At the DFT (r2SCAN) level, Ga3Hf4 (I-43d) shows a theoretical density of 11.25 g/cm^3, an energy relative to the most stable decomposition products of 143 meV per atom, a crystal binding energy relative to isolated atoms of 5.26 eV/atom and a density of states at the Fermi level of 0.51 per eV per atom.
At the DFT (r2SCAN) level, GdTaO4 (P21/c) shows a theoretical density of 8.75 g/cm^3, an energy relative to the most stable decomposition products of 17 meV per atom and a crystal binding energy relative to isolated atoms of 7.36 eV/atom.
At the r2SCAN+rVV10 level, Ga2SrSe4 (Cccm) shows a theoretical density of 4.85 g/cm^3, an energy relative to the most stable decomposition products of 5 meV per atom and a crystal binding energy relative to isolated atoms of 3.92 eV/atom.
According to r2SCAN+rVV10, Cs4Li3MgSbTe3 (C2/m) has a theoretical density of 4.26 g/cm^3 and a crystal binding energy relative to isolated atoms of 2.79 eV/atom.
According to r2SCAN+rVV10, Zr2ScCsN4 (P6_3/mmc) has a theoretical density of 6.00 g/cm^3 and a crystal binding energy relative to isolated atoms of 6.21 eV/atom.
According to r2SCAN+rVV10, RaSn2Se5 (Pbam) has a theoretical density of 5.90 g/cm^3, an energy relative to the most stable decomposition products of 85 meV per atom and a crystal binding energy relative to isolated atoms of 3.61 eV/atom.
According to DFT (r2SCAN), Cs3BiS3 (P213) has a theoretical density of 4.18 g/cm^3, an energy relative to the most stable decomposition products of -82 meV per atom and a crystal binding energy relative to isolated atoms of 3.03 eV/atom.
According to DFT (r2SCAN), Cu3PSe4 (I-42m) has a theoretical density of 5.46 g/cm^3, an energy relative to the most stable decomposition products of -14 meV per atom and a crystal binding energy relative to isolated atoms of 3.35 eV/atom.
According to DFT (r2SCAN), In2PdBa4O8 (I4/mmm) has a theoretical density of 6.62 g/cm^3, an energy relative to the most stable decomposition products of 31 meV per atom and a crystal binding energy relative to isolated atoms of 4.88 eV/atom.
At the r2SCAN+rVV10 level, Ta9Cu2BiAg8Cs20Te40 (F222) shows a theoretical density of 5.50 g/cm^3 and a crystal binding energy relative to isolated atoms of 3.61 eV/atom.
At the DFT (r2SCAN) level, GdTiTaO6 (P212121) shows a theoretical density of 7.45 g/cm^3, an energy relative to the most stable decomposition products of -8 meV per atom and a crystal binding energy relative to isolated atoms of 7.20 eV/atom.
According to DFT (r2SCAN), Zn9C8H12Cl18 (C2) has a theoretical density of 2.51 g/cm^3, an energy relative to the most stable decomposition products of 22 meV per atom and a crystal binding energy relative to isolated atoms of 3.53 eV/atom.
At the DFT (r2SCAN) level, CrAsO4 (Cmcm) shows a theoretical density of 4.77 g/cm^3, an energy relative to the most stable decomposition products of 21 meV per atom and a crystal binding energy relative to isolated atoms of 4.72 eV/atom.
According to DFT (r2SCAN), Co4MgY (F-43m) has a theoretical density of 6.70 g/cm^3, a crystal binding energy relative to isolated atoms of 4.19 eV/atom and a density of states at the Fermi level of 1.075 per eV per atom.
According to DFT (r2SCAN), MoZrSc2N4 (Pmmn) has a theoretical density of 6.31 g/cm^3, an energy relative to the most stable decomposition products of -28 meV per atom and a crystal binding energy relative to isolated atoms of 6.59 eV/atom.
At the r2SCAN+rVV10 level, ZnGeTe2 (P3m1) shows a theoretical density of 5.87 g/cm^3, an energy relative to the most stable decomposition products of 44 meV per atom and a crystal binding energy relative to isolated atoms of 2.95 eV/atom.
According to r2SCAN+rVV10, W3TeF16 (P1) has a theoretical density of 5.15 g/cm^3, an energy relative to the most stable decomposition products of 44 meV per atom and a crystal binding energy relative to isolated atoms of 4.74 eV/atom.
At the DFT (r2SCAN) level, ZnThAsN (R-3m) shows a theoretical density of 8.37 g/cm^3, an energy relative to the most stable decomposition products of -153 meV per atom and a crystal binding energy relative to isolated atoms of 5.08 eV/atom.
According to DFT (r2SCAN), KBaCeTaO6 (F-43m) has a theoretical density of 6.49 g/cm^3, an energy relative to the most stable decomposition products of 15 meV per atom and a crystal binding energy relative to isolated atoms of 6.38 eV/atom.
According to r2SCAN+U, Sr8Cu4As7O31CF (Pm) has a theoretical density of 4.25 g/cm^3 and an energy relative to the most stable decomposition products of 24 meV per atom.
According to r2SCAN+rVV10, InHfB (C2/m) has a theoretical density of 10.50 g/cm^3, a crystal binding energy relative to isolated atoms of 5.82 eV/atom and a density of states at the Fermi level of 0.428 per eV per atom.
According to r2SCAN+rVV10, Ta21Se4S5 (C2/m) has a theoretical density of 13.35 g/cm^3, an energy relative to the most stable decomposition products of 53 meV per atom, a crystal binding energy relative to isolated atoms of 7.25 eV/atom and a density of states at the Fermi level of 0.53 per eV per atom.
At the r2SCAN+U+rVV10 level, VO4BFH (P-1) shows a theoretical density of 2.70 g/cm^3 and an energy relative to the most stable decomposition products of 94 meV per atom.
According to r2SCAN+rVV10, AlAsSe (Pm) has a theoretical density of 3.77 g/cm^3, an energy relative to the most stable decomposition products of 79 meV per atom and a crystal binding energy relative to isolated atoms of 3.78 eV/atom.
According to r2SCAN+rVV10, K13Ag2P5 (P63/mmc) has a theoretical density of 2.24 g/cm^3, an energy relative to the most stable decomposition products of 3 meV per atom and a crystal binding energy relative to isolated atoms of 2.19 eV/atom.
According to r2SCAN+U, Ba2Bi2O5 (Pbam) has a theoretical density of 7.86 g/cm^3.
According to r2SCAN+rVV10, Ca3Rb2Si4Te4O24 (R-3) has a theoretical density of 4.69 g/cm^3, an energy relative to the most stable decomposition products of 38 meV per atom and a crystal binding energy relative to isolated atoms of 5.11 eV/atom.
At the DFT (r2SCAN) level, In2Sc4N3 (P-3m1) shows a theoretical density of 5.46 g/cm^3, an energy relative to the most stable decomposition products of 60 meV per atom, a crystal binding energy relative to isolated atoms of 5.46 eV/atom and a density of states at the Fermi level of 0.39 per eV per atom.
According to r2SCAN+rVV10, CsPt2In3 (P-3m1) has a theoretical density of 8.83 g/cm^3, an energy relative to the most stable decomposition products of 57 meV per atom, a crystal binding energy relative to isolated atoms of 3.93 eV/atom and a density of states at the Fermi level of 0.36 per eV per atom.
According to DFT (r2SCAN), TaNa3S4 (P-42_1c) has a theoretical density of 3.39 g/cm^3, an energy relative to the most stable decomposition products of 23 meV per atom and a crystal binding energy relative to isolated atoms of 4.21 eV/atom.
According to DFT (r2SCAN), Pt14CuGe (P4/mmm) has a theoretical density of 19.76 g/cm^3, an energy relative to the most stable decomposition products of 22 meV per atom, a crystal binding energy relative to isolated atoms of 5.56 eV/atom and a density of states at the Fermi level of 1.23 per eV per atom.
At the DFT (r2SCAN) level, Mg8Zn9Al3 (Im-3) shows a theoretical density of 4.21 g/cm^3, an energy relative to the most stable decomposition products of -10 meV per atom, a crystal binding energy relative to isolated atoms of 2.01 eV/atom and a density of states at the Fermi level of 0.18 per eV per atom.